Calculated properties

According to GFN1-xTB (tight binding), triclinic C8 Si1 Sn1 [P1, No. 1] (P1 ordered phase, 80% dissimilar pairs) (remark: doubtful) has a directionally averaged hole effective mass (harmonic mean) of 1.089 m_0.
At the PBE level, rhombohedral O3 Y2 [R-3c, No. 167] (-2.4% biaxial (11-20) strain at constant perpendicular cell length) (remark: doubtful) shows a directionally averaged hole effective mass (harmonic mean) of 1.706 m_0.
According to PBEsol, a 2D sheet of Hg1 S1 Sb1 Se2 has a directionally averaged hole effective mass (harmonic mean) of 0.197 m_0.
At the PBE level, HfSiC2 [P3m1] (-1% biaxial strain in the (11-20) plane) (remark: doubtful) shows a directionally averaged hole effective mass (harmonic mean) of 0.876 m_0.